anion dissociation (CFClBr2⁻ → CFClBr⁻ + Br, gas phase) was studied in ωB97M-V//ωB97X-D3(BJ) (remark: not checked against measurements), where its dissociation energy at 0 K equals 1.53 eV.

Within ωB97M-V//ωB97X-D3(BJ), the gas-phase dissociation RhCp(CO)(CNMe)⁻ → RhCp(CO) + CNMe⁻ (as loosely held pieces) (CNMe: methyl isocyanide) (remark: not checked against measurements; a ground state's spin is unsure) is found to have a dissociation energy at 0 K of 2.49 eV.

the gas-phase dissociation SnCl3(StBu)⁺ → SnCl2(StBu)⁺ + Cl was studied in ωB97M-V//ωB97X-D3(BJ) (remark: not checked against measurements), where its dissociation energy at 0 K equals 2.09 eV.

the SiH3⁻ + Al(SiH3) fragmentation channel of gas-phase Al(SiH3)2⁻ was studied in ωB97M-V//ωB97X-D3(BJ) (remark: not checked against measurements), where its dissociation energy at 0 K equals 2.02 eV.

Within ωB97M-V//ωB97X-D3(BJ), the gas-phase dissociation GaF3(CO)⁻ → GaF2(CO)⁻ (as loosely held pieces) + F (remark: not checked against measurements) is found to have a dissociation energy at 0 K of 4.17 eV.

Within ωB97M-V//ωB97X-D3(BJ), the gas-phase dissociation SnMe3(SiMe3)⁻ → SnMe2(SiMe3) + CH3⁻ (remark: not checked against measurements; the ion is at best metastable) is found to have a dissociation energy at 0 K of 2.22 eV.

the gas-phase dissociation 1-C6H12⁺ → nPr + allyl⁺ (parent molecule: 1-hexene, allyl: allyl radical) was studied in ωB97M-V//ωB97X-D3(BJ) (remark: not checked against measurements), where its dissociation energy at 0 K equals 1.98 eV.

Within ωB97M-V//ωB97X-D3(BJ), the gas-phase dissociation MoCl3(NCMe)2⁻ (in loosely held pieces) → MoCl2(NCMe)2⁻ + Cl (NCMe: acetonitrile) (remark: not checked against measurements; a ground state's spin is unsure) is found to have a dissociation energy at 0 K of 5.07 eV.

Within ωB97M-V//ωB97X-D3(BJ), the gas-phase reaction TiCl(OH)3⁻ → TiCl(OH)2⁻ + OH (remark: not checked against measurements; unsure, as CCSD(T) disagrees; a ground state's spin is unsure) is found to have a dissociation energy at 0 K of 4.89 eV.

Within ωB97M-V//ωB97X-D3(BJ), the Te(SH) + Cl⁺ dissociation channel of isolated TeCl(SH)⁺ (remark: not checked against measurements) is found to have a dissociation energy at 0 K of 6.96 eV.

the gas-phase dissociation SnCl3(NH2)⁻ → SnCl3 + NH2⁻ was studied in ωB97M-V//ωB97X-D3(BJ) (remark: not checked against measurements), where its dissociation energy at 0 K equals 4.38 eV.

the gas-phase dissociation GaCl2(StBu)⁻ → GaCl(StBu)⁻ + Cl was studied in ωB97M-V//ωB97X-D3(BJ) (remark: not checked against measurements), where its dissociation energy at 0 K equals 3.07 eV.

Within ωB97M-V//ωB97X-D3(BJ), the gas-phase dissociation SiMe3I⁻ (in loosely held pieces) → SiMe2I⁻ + CH3 (remark: not checked against measurements; the ion is at best metastable; a dipole-bound anion wouldn't show in this basis) is found to have a dissociation energy at 0 K of 1.82 eV.

the gas-phase dissociation AlH(NEt2)⁺ → AlH⁺ + NEt2 was studied in ωB97M-V//ωB97X-D3(BJ) (remark: not checked against measurements), where its dissociation energy at 0 K equals 4.53 eV.

Within ωB97M-V//ωB97X-D3(BJ), the gas-phase dissociation SnCl2(OiPr)⁺ → SnCl(OiPr) + Cl⁺ (remark: not checked against measurements; the ion is at best metastable) is found to have a dissociation energy at 0 K of 6.72 eV.

Within ωB97M-V//ωB97X-D3(BJ), the gas-phase dissociation GaH3(OMe2)⁺ → GaH3 + Me2O⁺ (remark: not checked against measurements) is found to have a dissociation energy at 0 K of 1.44 eV.